Computed values

| crystal | space group | case | theory | remark | result | lab value |
|---|---|---|---|---|---|---|
| tetragonal YBa₂Cu₃O₆ | - | - | mBEEF | doubtful: it includes the strain energy of another functional's geometry | energy of formation -2.13 eV per atom | - |
| Mo₃Co₂NiSi₃ | No. 156 | - | LAK | doubtful: it includes the strain energy of another functional's geometry | energy of formation 0.22 eV per atom | - |
| RbCrVCl₆ | No. 149 | - | PET-OMat-S (machine-learned potential) | - | volume 28.7 Å³ per atom | - |
| Ti₂Co₃Si | No. 194 | - | MACE-MPA-0 (machine-learned potential) | - | bulk modulus 202 GPa | - |
| Na2ZnSiS4 | Pc | on the lattice of Ag2ZnSiS4 | HSE06 hybrid DFT | - | theoretical smallest direct gap 4.944 eV | - |
| NpPd₃ | No. 194 | - | GGA-PBEsol | - | lattice constant a 5.749 Å; lattice constant c 9.446 Å; density 13.67 g/cm³; mean distance to the nearest neighbour 2.836 Å | a = 5.767 Å (TiNi3 type) |
| CoPO | No. 198 | - | r2SCAN meta-GGA | - | bulk modulus 182 GPa | - |
| Y6In3O2 | I4/mmm | - | r2SCAN meta-GGA | - | density of states within about 0.4 eV of the Fermi level 0.474 states/eV per atom | - |
| BaY2FeO6 | R-3 | - | rSCAN | doubtful: it includes the strain energy of another functional's geometry | energy of formation -2.80 eV per atom | - |
| NbSnPtTe₆ | No. 146 | -1% biaxial strain in the (0001) plane | rVV10 | - | volume 30.3 Å³ per atom | - |
| CsLaSn₂O₆ | No. 123 | -1.5% uniaxial strain along [001], other dimensions held | r2SCAN+rVV10 | - | mean electron mass 0.22 electron masses | - |
| C₅H₁₀N₁₀S₂ | No. 2 | - | r2SCAN+D3(BJ) | - | density 1.437 g/cm³; mean distance to the nearest neighbour 1.167 Å; lattice constant a 7.514 Å; lattice constant c 10.92 Å; mean distance from the S site to its first shell of neighbours 1.669 Å | - |